First-principles data

added Ca atom in a-SiBCN (8% H), mean over cells' lowest sites by PBEsol on r²SCAN geometries (remark: not checked against measurements; the glass is a bond-switching model; the guest binds to a flaw of the glass in some cells; a charge between them is left out, as it didn't stay on the guest) → transition level (0/2+) above Ev 0.32 eV
elementary step Ir(CH2CHCH2)* + O* → Ir(CH2CCH2)* + OH* on Ir(111) by RPBE//rev-vdW-DF2 → activation energy relative to the separately adsorbed reactants 2.26 eV
tetragonal ZrO2 in P42/nmc with Y at 3.12% and Sc at 3.12% of the cation sites and O vacancies at 1.56% of the O sites for charge neutrality, stress-free, one quasi-random Zr30YScO63 cell by r²SCAN+rVV10 (remark: not checked against measurements) → tr(ε∞)/3 5.05
Si dangling bond (Ge, O, Si back bonds) near the interface in HfO2/SiO2/Si0.5Ge0.5(001) strained to match Si, 0.4 Å into the Si0.5Ge0.5 from interface 4, the lower (001) face of Si0.5Ge0.5 against SiO2 by HISS (remark: one site in one model; the same calculation in HSE06 failed its lab check on Si and SiC) → effective correlation energy U (negative for negative-U behavior), charge state 0 0.93 eV
amorphous In-Zn oxide (In:Zn = 1:3), Zn atom (bonded to 4 O; 2.92 Å from the defect) at an O vacancy (charge 0; the missing O was bonded to 2 In and 2 Zn; nearest metals Zn at 1.6 Å, Zn at 1.8 Å, In at 1.9 Å, In at 2.8 Å and Zn at 2.9 Å) by r²SCAN (remark: not checked against measurements; a learned potential made the glass; with the core hole its sign may differ) → initial-state Zn 1s core-level binding energy shift relative to the Zn average in the defect-free film 0.25 eV, defect-induced initial-state shift in the Zn 1s binding energy of the same atom 0.06 eV
niobium metal (Im-3m), free-standing 2.35 nm thick (110) film, 10 atomic layers, 300 K, current along [001] by RPBE on rescaled r²SCAN geometries (remark: not checked against measurements) → ballistic conductance per unit width G/W 51.3 G₀/nm, ballistic Landauer conductance per cross-sectional area G/A 1.68 ×10¹⁵ S/m², ratio of ballistic conductance per cross-sectional area to that of the bulk 0.889, ratio of electrical conductivity to that of the bulk for a common constant relaxation time 0.809
Pb-substituted polar orthorhombic Hf0.5Zr0.5O2 with Pb on 3.12% of cation sites and 1.56% of the O sites vacant to compensate it, stress-free, one quasi-random Zr16Hf15PbO63 cell, single domain, axis 1 the long one and 3 along the polarization as counted from fluorite by r²SCAN+rVV10 → frozen-ion piezoelectric constant e33 0.64 C m⁻², internal-strain term of e33 -2.08 C m⁻², elastic stiffness coefficient C33, clamped-ion contribution 424 GPa
an O vacancy near the interface of Al2O3 on cation-terminated In0.5Ga0.5As(001), 3.3 Å into the amorphous Al2O3 from interface 2, the lower cation-terminated (001) face of In0.5Ga0.5As against Al2O3, at a site bonded to 3 Al by r²SCAN (remark: one site in one model; one charge is only metastable; the same calculation in HSE06 missed its lab check) → energy of the +1/0 transition level relative to the valence-band edge of In0.5Ga0.5As 0.25 eV